## amorphous In2O3 (a-In2O3), In atom (bonded to 6 O at 2.04 to 2.39 Å), defect-free quenched configuration #1
LAK on r2SCAN geometries results
remark: such values missed their lab check, which had only other elements; a learned potential made the glass; the sign means little, as η is near 1
¹¹⁵In quadrupolar coupling constant C_Q: 268 MHz

## antipolar Pbca-ZrO2 with 6.25% of the host cations replaced by scandium and 6.25% by niobium, no applied stress, one SQS realization with cell contents Zr28Sc2Nb2O64
r²SCAN results
remark: not checked against measurements
smallest of the three pseudocubic lattice parameters: 5.028 angstrom
intermediate pseudo-cubic cell parameter: 5.085 angstrom
longest edge of the pseudocubic cell: 5.255 angstrom

## S + Ar system (two neutral atoms in free space), lowest-energy electronic solution found, classical scattering integral over the repulsive part of the pair potential, energy as ECM
scalar-relativistic ωB97M-V results
remark: not checked against measurements
momentum-transport cross section for collisions at 100 eV: 3.36 Å²
momentum-transport cross section for collisions at 300 eV: 1.93 Å²
momentum-transport cross section for collisions at 1000 eV: 0.828 Å²
momentum-transport cross section for collisions at 3000 eV: 0.355 Å²

## ZnInGaO4 [R3m], Sb on Zn's site
HSE06 results
remark: a further charge may be stable
q_max (stable charge states): 3 e
lowest stable charge state q: 0.00 e

## SiH2Cl adsorbed on the Ni/Si-terminated (111) surface of NiSi at an acetylacetonate precoverage of 1.9 nm⁻², 1.54 nm² cell, acac: acetylacetonate
rev-vdW-DF2 results
remark: this method missed its lab check on clean surfaces
formation energy relative to SiH4(g), HCl(g) and H2(g): -1.56 eV

## ScCu2Si2 [I4/mmm, tetragonal], relaxed using the r2SCAN functional
PBEsol + Boltzmann transport with a constant mean free path results
remark: the same calculation in r2SCAN missed its lab check
295 K ordinary Hall coeff. (low field, B along a, − for electrons, + for holes): 1.84 ×10⁻¹⁰ m³/C
normal Hall coefficient at 295 K in a weak magnetic field parallel to c (negative for n-type conduction): 1.24 ×10⁻¹⁰ m³/C
orientation-averaged normal Hall coefficient at 295 K (low field, negative for n-type conduction): 1.64 ×10⁻¹⁰ m³/C

## the gas-phase dissociative ionization e⁻ + WF4(NH2) → WF3(NH2)⁺ + F + 2 e⁻
B2GP-PLYP-D3(BJ)//ωB97X-D3(BJ) results
remark: not checked against measurements
thermodynamic energy threshold E_thr at 0 K: 13.02 eV

## bare Cu(111), surface Cu atom (bonded to 9 Cu, and to Cl and Mo of the adsorbate; level with the adsorbate-free surface's top heavy atom; one of 2 alike) beside reacted MoOCl4 (split into Cl3MoO (on Cu) and Cl (on Cu)), coverage 1.14 per nm²
r2SCAN on r2SCAN+rVV10 geometries results
remark: other products may be lower
Cu Bader charge (ground state): 0.14 e
net Bader charge of the core-ionized copper atom, core-hole charge included: 0.65 e
range of initial-state Cu 2p3/2 core-level shifts among like atoms (max − min): 0.22 eV

## amorphous HfO2 with 6.7 OH per nm², reaction O-[C6H11]* + Hf(NMe2)4 → O-Hf(NMe2)3* + [C6H11]NMe2 (Hf(NMe2)4 = tetrakis(dimethylamido)hafnium) at a full inhibitor layer of 3-hexyne (bound by hexyne + H* → C6H11*; 2.5 per nm²), 1.19 nm² cell, gas at 10 Pa
transition-state theory on HSE06-D3(BJ)//r2SCAN+rVV10 results
remark: not checked against measurements; an unconfirmed saddle; one patch of a glass that a learned potential made; with estimated vibrations
activation energy of the reaction from the adsorbed state, from the local Arrhenius slope at 250 °C: 1.74 eV
lg(k/s⁻¹) for the reaction starting from the adsorbed state, 250 °C: -7.7
log10 of the backward rate constant (s⁻¹) at 250 °C: -1.9
log10 of the reaction probability per impingement at T = 250 °C: -20.4

## bare (110) face of tungsten, reaction [CHO2]* + Hf(NMe2)4 → NMe2* + [CHO2]Hf(NMe2)3* (Hf(NMe2)4 = tetrakis(dimethylamido)hafnium) at a full inhibitor layer of HCOOH (bound by HCOOH → CHO2* + ½ H2; 7.4 per nm²), A = 1.48 nm², P = 10 Pa
transition-state theory on optB88-vdW//r2SCAN+rVV10 results
remark: not checked against measurements; from a constrained structure, not a true saddle; the final products' energy is unknown; with estimated vibrations
log10 of net reaction events per site per second at 150 °C, disregarding competing reactions: -53.2
log10 of net reaction events per site per second at 250 °C, disregarding competing reactions: -44.3
log10 of net reaction events per site per second at 350 °C, disregarding competing reactions: -38.3

## gas-phase reaction Al(CH3CH(CH3)O)Cl2 → Al(CH3)Cl2 + CH3CHO
r2SCAN+rVV10//PBE0-D3(BJ) results
remark: the same calculation in ωB97M-V missed its lab check on main-group barriers; the saddle lies below the separated products
activation enthalpy at 298 K (one step): 121.4 kJ/mol

## Si-I, interstitial vanadium, charge +2, spin 3/2, about Td symmetry, nucleus: Si with 4 Si at 2.34 to 2.35 Å, 4.82 Å from the atom with the most spin, mean of 4 alike
HSE06 results
remark: the isotropic part lacks core polarization
²⁹Si principal hyperfine coupling constant (smallest in magnitude): -6.39 MHz
middle principal silicon-29 HFC value by magnitude: -6.39 MHz
largest-magnitude principal value of the ²⁹Si hyperfine tensor: -9.01 MHz